DFT results

Task: estimate the r²SCAN+SOC result for a neutral Zr vacancy (4-fold site) in Zr4GaC2 [Cmcm] (42-atom cell, from the pure elements) (remark: doubtful: it includes the strain energy of another functional's geometry).
Answer: defect formation enthalpy ΔHf 6.28 eV

Q: What does DFT-HSE06 give for a neutral Ti-on-Si antisite (Ti_Si) in tetragonal Ni2TiSi2 [I4/mmm] (periodic cell with 25 atoms)?
A: The electronic DOS in a window of about ±0.4 eV centered on the Fermi energy is 0.475 states/eV per atom.

Task: estimate the PET-MAD-S 1.6+D3(BJ) (machine-learned potential) result for a sheet of 12H-CdI2 [P-3m1] (3 layers).
Answer: cleaving energy 0.23 J m-2

Q: What does DFT (LDA) give for a neutral Ba vacancy (site 1 of 2) in Ba3Nb2TiO9 [P-3m1] (30-atom cell, from the pure elements) (remark: doubtful: it includes the strain energy of another functional's geometry)?
A: The defect formation enthalpy ΔHf is 4.41 eV.

Task: estimate the DFT-PBEsol result for tetragonal V2DyGdO8 [I-4m2].
Answer: atomic volume 13.4 Å^3/atom

Task: estimate the DFT-HSE06 result for V2Nb3Ta2C7 [R3m].
Answer: electronic DOS in a window of about ±0.4 eV centered on the Fermi energy 0.325 states/eV per atom

Task: estimate the DFT-HSE06 result for a (100)-oriented orthorhombic AlCu2Ag surface [Pmmn] (4.3 Å slab).
Answer: WF 4.33 eV

Q: What does DFT-HSE06 give for trigonal Fe8Nb3Y [P3m1]?
A: The maximum spin magnetic moment on a single atom is 3.024 μB.

Task: estimate the DFT-HSE06 result for a (001)-oriented orthorhombic InSc2N surface [Cmcm] (9.0 Å slab).
Answer: electronic DOS in a window of about ±0.2 eV centered on the Fermi energy 0.373 states/eV per atom

Q: What does vdW-DF2 give for substitutional Se on the F site (Se_F) (site 1 of 3) in monoclinic sodium hexafluoroscandate (Na3ScF6) [P2_1/c] (1 in every 24 substituted) (remark: doubtful: it includes the strain energy of another functional's geometry)?
A: The substitution energy E_sub is 6.53 eV.

Q: What does DFT-r2SCAN give for CdHg2Zn2S5 [R3m]?
A: The lattice parameter a is 4.006 Å and the c-axis length is 50.06 Å.

Q: What does GW (G0W0 from r²SCAN) give for a neutral S interstitial (S_i) in monoclinic Zn2Rb2OS2 [C2/m] (periodic cell with 28 atoms)?
A: The calculated largest energy gap near the Fermi level is 3.055 eV and the calculated energy separation between the highest filled and lowest empty states is 3.055 eV.